First-principles data

rev-vdW-DF2 gives the reaction RhCl(PF3)2* → Rh(PF3)2* + Cl* on Rh(211) precovered with 5.6 Al per nm² (1.78 nm² cell) (remark: this method missed its lab check on clean surfaces' barriers) an energy of the transition state relative to the gas-phase reactant of -3.87 eV.
r2SCAN+rVV10//rev-vdW-DF2 gives (CH3)2NNH2* → CH3N(CH2)NH2* + H* on Ru(0001) at a p-cymene precoverage of 0.6 nm⁻² (1.59 nm² cell, cymene: p-cymene) (remark: the same calculation in rev-vdW-DF2 missed its lab check on clean surfaces' barriers; any barrier to entering the layer is left out) an energy of the transition state relative to the gas-phase reactant of -1.12 eV.
optB88-vdW//rev-vdW-DF2 gives the reaction HCHO* → HCO* + H* on Mo(110) precovered with 2.3 (EtCp) per nm² (1.75 nm² cell) (remark: the same calculation in rev-vdW-DF2 missed its lab check on clean surfaces' barriers; any barrier to entering the layer is left out) an energy of the transition state relative to the gas-phase reactant of -1.61 eV.
rev-vdW-DF2 predicts that the reaction N2H4* → 2 NH2* on Ir(111) precovered with 1.9 hfac per nm² (1.61 nm² cell, hfac: hexafluoroacetylacetonate) (remark: this method missed its lab check on clean surfaces' barriers; the barrier may be too low, as DFT didn't follow the whole path; any barrier to entering the layer is left out) has an energy of the transition state relative to the gas-phase reactant of -1.82 eV.